First-principles data

formula; symmetry; system; functional; remark; surface energy γ [J/m²]; observed
monoclinic SrAuBiSe₃(1 1 0) surface; P2₁/m, #11; film 10.8 angstroms in thickness; GGA-PBEsol; -; 0.62; -
tetragonal TiNb(0 0 1) surface; P4/nmm, #129; film 12.9 angstroms in thickness; r²SCAN; -; 1.64; -
orthorhombic YbPdZn(0 0 1) surface; Pnma, #62; film 3.9 angstroms in thickness; GGA-PBEsol; -; 1.18; -
Ir2ZnGa; P4/mmm; (110) surface, 10.6 Å film; HISS; doubtful: it includes the strain energy of another functional's geometry; 2.24; -
tetragonal lanthanum orthovanadate (LaVO₄); P4/nbm, #125; (1 0 0) surface, film 8.6 angstroms in thickness; r²SCAN; -; 0.53; -
rhombohedral Rh₂Co₅Ni(112̄0) surface; R3m, #160; film 6.4 angstroms in thickness; r²SCAN; doubtful: it includes the strain energy of another functional's geometry; 2.33; -
monoclinic RbNaMgO₂(0 0 1) surface; C2/c, #15; film 6.9 angstroms in thickness; SevenNet-l3i5 (machine-learned potential); -; 0.61; -
alpha-cobalt metal(0001) surface; P6₃/mmc, #194; film 9.9 angstroms in thickness; r²SCAN; -; 2.28; Co (β (HCP), P63/mmc): mean surface energy = 2.1 J/m²
monoclinic Sc₆O₅(0 1 0) surface; C2/m, #12; film 4.7 angstroms in thickness; r²SCAN; -; 1.62; -
tetragonal BaRhIrSn₂(1 0 0) surface; P4/nmm, #129; film 6.9 angstroms in thickness; r²SCAN; -; 0.90; -
tetragonal Ti₃Nb₂C₂N₃(0 0 1) surface; I4/mmm, #139; film 10.8 angstroms in thickness; r²SCAN; -; 1.99; -
orthorhombic CaCuO₂(1 1 0) surface; Cmmm, #65; film 8.1 angstroms in thickness; HISS; doubtful: it includes the strain energy of another functional's geometry; 1.40; -